Calculated properties

compound	system	method	remark	result
amorphous Si28B6P4O75 (BPSG, 3 B : 2 P : 14 Si)	one N2 molecule, at one cell's lowest site, centred 3.13 Å from the nearest atom of the undisturbed glass, closest contact N to O 2.96 Å	r2SCAN+rVV10	not checked against measurements; the glass is a bond-switching model	E_sol (vs. free gas, < 0 if bound) -0.29 eV; zero-point vibrational energy (ZPVE) correction to the solution energy 0.03 eV
amorphous In-Zn oxide (In:Zn = 1:3)	Zn atom (neighbours O at 1.91, 1.94, 1.96 and 1.98 Å; nearest metal Zn at 2.91 Å; 2.41 Å from the defect) at interstitial H (charge +1; as a hydroxyl; nearest metals Zn at 2.4 Å, Zn at 2.4 Å, Zn at 2.5 Å, Zn at 2.9 Å and Zn at 2.9 Å)	HSE06 ΔSCF on r2SCAN geometries	not checked against measurements; a learned potential made the glass; without the cell's charged background, about 0.2 eV higher per unit of positive charge	core-electron binding energy shift ΔCEBE of Zn 2p from the Zn mean in the defect-free film 0.14 eV